DFT results

* cubic ReTiBa2O6 in Fm-3m: DFT-HSE06 calculated smallest direct gap 1.82 eV, density 7.82 g/cc
* rhombohedral lanthanum borate in R-3c: DFT-HSE06 calculated smallest direct gap 6.31 eV
* tetragonal Ni2O5S in I41/amd: PBE+U calculated smallest direct gap 3.16 eV
* monoclinic Hf3Cd2O8 in C2/m: r²SCANh calculated smallest direct gap 4.69 eV, calculated band gap including spin-orbit coupling 4.49 eV, density 8.17 g/cc, energy above the convex hull of competing phases 94 meV per atom
* orthorhombic La4O4S3 in Amm2: DFT-HSE06 calculated smallest direct gap 3.43 eV, density 5.42 g/cc, energy above the convex hull of competing phases 5 meV per atom
* zinc-blende indium(III) phosphide in F-43m: DFT-HSE06 calculated smallest direct gap 1.42 eV; vs experimental value: band gap = 1.35 eV (300 K)
* AsOBr in C2: DFT-HSE06 calculated smallest direct gap 4.10 eV
* rhombohedral Pb3Tl4Se3S2 in R-3m: DFT-HSE06 calculated smallest direct gap 0.66 eV
* cubic CoTlF6 in Fm-3m: DFT-HSE06 calculated smallest direct gap 3.82 eV, density 4.68 g/cc
* RbPdSb in Cmcm: DFT-HSE06 calculated smallest direct gap 0.58 eV
* LiBiHf2S6 in C2/m: DFT-HSE06 calculated smallest direct gap 3.12 eV
* tetragonal ZrMgTl2Se4 in I-42m: r²SCAN+rVV10 calculated smallest direct gap 1.72 eV
* LiHfIrPb in F-43m: DFT-HSE06 calculated smallest direct gap 1.67 eV
* cubic AgLi2Sb in F-43m: DFT-HSE06 calculated smallest direct gap 0.84 eV, density 5.59 g/cc, energy above the convex hull of competing phases -37 meV per atom
* monoclinic AcKCs2I6 in P21/c: DFT-HSE06 calculated smallest direct gap 4.99 eV
* NaRhF6 in I-4m2: DFT-HSE06 calculated smallest direct gap 2.29 eV, density 3.16 g/cc
* rhombohedral Li3AsSe3 in R3c: DFT-HSE06 calculated smallest direct gap 2.76 eV
* Cs5Co2O6(O3) in P1: r²SCAN+U calculated smallest direct gap 0.89 eV
* tetragonal manganese dioxide in I4/m: DFT-HSE06 calculated smallest direct gap 3.12 eV; vs experimental value: MnO2 (β, P42/mnm): band gap = 0.26 eV
* triclinic potassium pyrocarbonate in P1: DFT-HSE06 calculated smallest direct gap 7.03 eV
* triclinic In2RbSbO6 in P1: DFT-HSE06 calculated smallest direct gap 4.10 eV
* monoclinic CuAgTl2Te2 in P21/m: DFT-HSE06 calculated smallest direct gap 1.25 eV
* monoclinic PdS2Br6 in C2: DFT-HSE06 calculated smallest direct gap 2.58 eV
* AgHgTeI in Pmma: HSE06+D3 calculated smallest direct gap 2.37 eV, density 7.14 g/cc, energy above the convex hull of competing phases 33 meV per atom